Calculated properties

ωB97M-V//ωB97X-D3(BJ) run on the gas-phase protolysis WCl6 + HCOOH → W(HCOO)Cl5 + HCl finished: Eckart transmission coefficient for the highest-energy transition state at 100 °C = 1, Eckart transmission coefficient for the highest-energy transition state at 200 °C = 1, Eckart transmission coefficient for the highest-energy transition state at 300 °C = 1, Eckart transmission coefficient for the highest-energy transition state at 400 °C = 1
ωB97M-V//ωB97X-D3(BJ) run on process e⁻ + C2F3I → CFI⁻ + CF2 (DEA, gas phase), parent molecule: trifluoroiodoethylene (remark: not checked against measurements) finished: thermochemical threshold E_th(0 K) = 2.11 eV
r2SCAN+rVV10 run on single B atom on freestanding pristine 1L h-BN (remark: r2SCAN+rVV10 missed the one such barrier measured; bonds of the sheet break open; the atom probably desorbs more easily than it passes; changing places with one of the sheet's atoms may be far easier) finished: through-sheet diffusion barrier measured from the landing position = 1.89 eV
HSE06 ΔSCF on r2SCAN+rVV10 geometries run on amorphous Al2O3 bearing 7.2 OH groups per square nanometer, surface Al atom (bonded to 5 O, and to N of the adsorbate; 1.8 Å below the adsorbate-free surface's top heavy atom) beside intact adsorbed HNEt2, 0.90 nm⁻² coverage (remark: one small patch, and a learned potential made the glass; the surface is metastable, as it has a lower form; its calibration, in a metal, may not carry over) finished: Al 2p3/2 binding energy (referenced to the vacuum level of the adsorbate-free surface, calibrated to one measured line) = 79.76 eV
r2SCAN+rVV10 run on substrate-free HfO2 film 5 cation layers thick, cut parallel to the (-111) plane of the monoclinic P21/c crystal, uncovered surfaces, 1×2 periodic cell (remark: this method missed its lab check) finished: bulk-referenced out-of-plane strain between cation planes 1 and 2 (labeled from the surface, two-face average) = 0.5 %, bulk-referenced out-of-plane strain between cation planes 2 and 3 (labeled from the surface, two-face average) = 0.1 %
harmonic transition-state theory on RPBE//rev-vdW-DF2 run on reaction Ni(tmeda)* → Ni* + tmeda* on Ni/Si-terminated NiSi(111), tmeda: tetramethylethylenediamine finished: log₁₀ of the forward rate constant k_f (s⁻¹) at 200 °C = 6.8, log₁₀ of the forward rate constant k_f (s⁻¹) at 300 °C = 8.1, log₁₀ of the forward rate constant k_f (s⁻¹) at 400 °C = 9.0, common logarithm of the rate constant of the back reaction in s⁻¹ per site, at 300 °C and unit coverages = 12.2
r2SCAN with HSE06 band edges run on ceria (CeO2) (Fm-3m), interstitial Al atom, atoms exchanged with reservoirs of the pure elements (remark: a lower state may be missing; not checked against measurements) finished: midgap formation energy = -2.58 eV, stable charge state q at midgap E_F = 3 e
ωB97M-V/SMD//B3LYP-D4 with no outer waters and a literature proton hydration energy run on aqueous deprotonation reaction [In(SO4)(H2O)5]⁺ → [In(SO4)(OH)(H2O)4] + H⁺, ligand, in any protonation state: sulfate (remark: this method missed its lab check; the method's mean absolute error on like measurements is 4.1 log units) finished: −log₁₀ K_a (T = 25 °C) = 0.3, standard free energy of reaction (ΔG°_r, 25 °C) = 1.5 kJ mol⁻¹
DFT (LDA) run on rutile TiO2 with 4 F for O and 1 Ti vacancy in 16 formula units, lowest arrangement found, stress-free, space group P1, the ideal rutile cell's axes a ≤ b (remark: the same calculation in PBEsol on the r2SCAN+rVV10 structure missed its lab check) finished: high-frequency dielectric constant along a = 6.50, high-frequency relative permittivity ε_∞ in the b direction = 6.56, optical-frequency dielectric constant for E ∥ c = 7.65
r2SCAN ΔSCF run on a-InZnO (In:Zn = 1:1), O atom (neighbours Zn at 2.04 Å (which has 4 O), In at 2.15 Å (6 O), In at 2.18 Å (6 O), In at 2.41 Å (6 O)), defect-free, melt-quenched sample 4 (remark: not checked against measurements; a learned potential made the glass) finished: O 1s XPS binding energy shift vs. the mean over O atoms in the defect-free film = -0.34 eV
rev-vdW-DF2//r2SCAN+rVV10 run on LiF(100), ligand transfer F* + AlCl(CH3)2 → CH3* + AlFCl(CH3), which hands CH3 to a top Li atom (originally bonded to 5 F), lateral cell area of 1.18 nm² (remark: r2SCAN+rVV10 missed its lab check on barriers; a higher saddle may lie on the way; a lower path may exist) finished: intrinsic activation energy (relative to the adsorbed reactant) = 2.14 eV, transition state energy with respect to the separated reactants = 0.95 eV, reverse activation energy from the adsorbed products = 0.65 eV, overall activation barrier including product desorption (maximum energy increase from any state to a subsequent one) = 2.83 eV
rev-vdW-DF2 run on single boron atom substituted into the rhodium lattice 3.7 Å beneath the (100) face, structural relaxation displaces boron from the site (remark: this method missed its lab check on pure metals) finished: substitutional incorporation energy (B source: gaseous BH3 minus 3/2 H2, Rh sink: crystalline Rh) = 0.21 eV
PBEsol ΔSCF on r2SCAN+rVV10 geometries run on clean (110) surface of molybdenum, C atom (bonded to 3 H and C; one of 3 alike) of intact adsorbed NEt3, 0.89 nm⁻² coverage (remark: not checked against measurements; the hole is probably overscreened in this small cell; a charge-transfer final state, so the main line may lie higher) finished: core-level C 1s binding-energy shift (relative to C bonded to 3 H and C in gaseous NEt3, after adding the adsorbate-free surface's work function) = -0.02 eV
r2SCAN+rVV10 run on a free-standing (111) film of 8 cation layers cut from polar orthorhombic (Pca21) ZrO2, polar axis c, with 4 H2O taken up on each face per 46 Å² cell (remark: not checked against measurements) finished: energy of the parent bulk crystal relative to the bulk monoclinic (P21/c) phase = 34.8 meV per cation
PBEsol ΔSCF on r2SCAN+rVV10 geometries run on clean (111) surface of iridium, C atom (bonded to 3 H and O) of intact adsorbed SiMe3(OMe), 0.98 nm⁻² coverage (remark: not checked against measurements) finished: core-level C 1s binding-energy shift (relative to C bonded to 3 H and O in gaseous SiMe3(OMe), after adding the adsorbate-free surface's work function) = -0.95 eV
r2SCAN+rVV10 run on m-HfO2 (space group P21/c) with substitutional Y at 12.5% and Ce at 6.25% of cation sites plus charge-compensating vacancies at 3.12% of O sites, no applied stress, one SQS realization with cell contents Hf26Y4Ce2O62 finished: mean Bader charge on Y atoms = 2.25 e, mean Bader charge on Hf atoms = 2.71 e, mean Bader charge on Ce atoms = 2.40 e, mean Bader charge on O atoms = -1.36 e
r2SCAN on r2SCAN+rVV10 geometries run on uncovered (111) face of CoSi2 with a terminal silicon–cobalt–silicon trilayer, Cl atom (bonded to Si and Co of the surface) of reacted SiH3Cl (split into SiH3 (on Co and Si) and Cl (on Co and Si)), 0.91 nm⁻² coverage (remark: other products may be lower) finished: ground-state QTAIM charge of Cl = -0.67 e, Q_Bader of Cl (final state, incl. core-hole charge) = -0.09 e, adsorbate Bader electron gain in the core-hole state (overstates charge transfer) = 0.47
r2SCAN+rVV10//rev-vdW-DF2 run on the reaction Ni(dmap)* → Ni* + dmap* on Al/Ni-terminated NiAl(110), dmap: 1-dimethylamino-2-propoxide (remark: this method puts whole depositions too far uphill) finished: Δ_rE for separately adsorbed species = 0.64 eV
r2SCAN ΔSCF on r2SCAN+rVV10 geometries run on bare W(110), O atom (bonded to H and C, and to W of the surface) of intact adsorbed HCOOH, coverage 0.88 per nm² (remark: not checked against measurements) finished: oxygen 1s binding energy plus the work function of the adsorbate-free surface, relative to the 1s binding energy of oxygen bonded to hydrogen and carbon in HCOOH vapor = -2.47 eV, initial-state part of the O 1s shift (relative to O bonded to H and C in gaseous HCOOH, after adding the adsorbate-free surface's work function) = 1.04 eV, final-state (screening) part of the O 1s shift (relative to O bonded to H and C in gaseous HCOOH, after adding the adsorbate-free surface's work function) = -3.51 eV
r2SCAN with HSE06 band edges run on ScAl7N8 (Cm), Sn on Al's site, an ordered alloy, on the 2a site with 4 N neighbours at a mean 1.91 Å, in the growth that favours it most, with chemical potentials relative to the elements of 0 eV for Sn and -2.23 eV for Al (remark: the host itself is unstable; the chemical potentials are unsure; not checked against measurements) finished: formation energy at the VBM for charge state +1 = -1.04 eV, formation energy at the VBM for charge state 0 = 3.12 eV, formation energy at the VBM for charge state -1 = 7.33 eV, formation energy at the VBM for charge state -2 = 12.54 eV, formation energy at the VBM for charge state -3 = 18.08 eV, midgap formation energy = 1.64 eV
DD-PBE0 on HSE06 geometries run on InGaZnO4 (IGZO) (P2/m), missing Zn atom adjacent to Si substituting for Ga, Ga and Zn ordered in rows, charge 0, spin 1/2, about C1 symmetry, nucleus: Si with 4 O at 1.62 to 1.68 Å, part of the defect, 5.26 Å from the atom with the most spin (remark: this charge is never the stable one) finished: Voronoi atomic spin population ρ = 0.000 electrons
DFT-HSE06 run on V_O + N near the interface of a-Al2O3 on a-InGaZnO4, 2.0 angstroms inside the Al2O3 (amorphous) from interface 1 (remark: one site in one model; the glass itself may hold the carrier; includes a wider rearrangement of the stack; this method missed its lab check) finished: E_t − E_v (+2/-1), a-InGaZnO4 = 1.79 eV
DFT-r2SCAN run on amorphous indium gallium zinc oxide with an atomic ratio of In:Ga:Zn = 1:1:2, O atom (bonded to 4 In; 3.52 Å from the defect) at an O vacancy holding two H (charge +2; as one H on metal and a hydroxyl; the missing O was bonded to 2 In and 2 Zn; nearest metals Zn at 1.8 Å, In at 2.1 Å, In at 2.4 Å, Zn at 3.0 Å and Ga at 3.4 Å) (remark: not checked against measurements; a learned potential made the glass; without the cell's charged background, about 0.2 eV higher per unit of positive charge; with the core hole its sign may differ) finished: O 1s binding energy shift without final-state effects, relative to the O average in the defect-free film = 0.18 eV, O 1s binding energy shift in the initial-state approximation, relative to the same atom without the defect = 0.05 eV
DFT-HSE06 run on β-silicon nitride (P6_3/m), interstitial Ta atom, charge +2, spin 3/2, about S6 symmetry, nucleus: Si with 4 N at 1.73 to 1.74 Å, 5.76 Å from the atom with the most spin, mean of 6 alike (remark: the isotropic part lacks core polarization) finished: isotropic hyperfine interaction with the ²⁹Si nucleus = -0.32 MHz, ²⁹Si dipolar hyperfine coupling T (A∥ = a_iso + 2T) = -0.10 MHz